Simulation summary

Formula  Symmetry  Case  Method  Remark  Result
InN₃ScY  C2/m, no. 12  P = 8 GPa  GGA-PBEsol  -  hole effective mass (harmonic mean over directions) 0.551 m₀
Br₃CsI₃RbZr  C2, no. 5  -  GGA-PBEsol  -  hole effective mass (harmonic mean over directions) 0.846 m₀
CdO₃Sn₂  C2/m, no. 12  uniaxial strain ε = +2.4% along [010]  r²SCAN  -  hole effective mass (harmonic mean over directions) 1.257 m₀; E_strained − E_unstrained 4.714 meV atom⁻¹; uniaxial normal stress (compression negative) 3.521 GPa
ordered AlP₀.₇₅As₀.₂₅  Amm2, no. 38  -  GGA-PBEsol  -  hole effective mass (harmonic mean over directions) 0.304 m₀; isotropic shear modulus μ (Hill approximation) 44.13 GPa; Young's modulus (Voigt–Reuss–Hill average) 112.5 GPa; Poisson's ratio (Voigt–Reuss–Hill average) 0.274; Vickers hardness (empirical model) 6.664 GPa
ordered ZnGa₀.₅Al₁.₅O₄  Cm, no. 8  -1.5% equibiaxial strain in (010)  PBE+D4  doubtful  hole effective mass (harmonic mean over directions) 1.507 m₀
ordered Cd₀.₂₅Mg₀.₅Zn₀.₂₅S₀.₇₅Se₀.₂₅  Cm, no. 8  +2.4% equibiaxial strain in (001)  r²SCAN  -  hole effective mass (harmonic mean over directions) 0.541 m₀; E_strained − E_unstrained 4.455 meV atom⁻¹; average in-plane stress (σ_xx + σ_yy)/2 (tensile > 0) 1.294 GPa
zinc metastannate  R32, no. 155  -  GGA-PBEsol  -  hole effective mass (harmonic mean over directions) 1.659 m₀
ordered Ga₀.₅Al₀.₅Sb₀.₂₅As₀.₇₅  Fmm2, no. 42  [001], [010] shear strain component = +3.6%  WC  -  hole effective mass (harmonic mean over directions) 0.132 m₀
La2ScAlO6  P4/mmm  -  GGA-PBE  -  hole effective mass (harmonic mean over directions) 0.777 m₀
Mn₂O₇Ta₂  Fd3̄m, no. 227  -0.8% equibiaxial strain in (001)  GGA-PBE  not the ground state  hole effective mass (harmonic mean over directions) 1.879 m₀; max. atomic spin moment m_s 4.547 Bohr magnetons; E_strained − E_unstrained 1.613 meV atom⁻¹; average in-plane stress (σ_xx + σ_yy)/2 (tensile > 0) -2.392 GPa
Cs2ClBr  P4mm  -  GGA-PBE  doubtful  hole effective mass (harmonic mean over directions) 1.935 m₀
W3MoS2Se6  P3m1  -  PBE+D3(BJ)  -  hole effective mass (harmonic mean over directions) 1.007 m₀
In8P7As  Cm  -  PBE+D3  -  hole effective mass (harmonic mean over directions) 0.139 m₀
ruthenium(VIII) oxide  C2/c, no. 15  -1.5% equibiaxial strain in (100)  LDA  -  hole effective mass (harmonic mean over directions) 1.660 m₀; E_strained − E_unstrained 1.080 meV atom⁻¹; average in-plane stress (σ_xx + σ_yy)/2 (tensile > 0) -0.921 GPa
ordered Cd₀.₅Zn₀.₅Te  P4̄m2, no. 115  -2% equibiaxial strain in (001)  revTPSS  -  hole effective mass (harmonic mean over directions) 0.191 m₀; E_strained − E_unstrained 5.398 meV atom⁻¹; average in-plane stress (σ_xx + σ_yy)/2 (tensile > 0) -1.007 GPa
rutile GeO2  P42/mnm  -1% biaxial strain in the (100) plane  GGA-PBEsol  -  hole effective mass (harmonic mean over directions) 1.370 m₀; E_strained − E_unstrained 2.272 meV atom⁻¹; average in-plane stress (σ_xx + σ_yy)/2 (tensile > 0) -3.706 GPa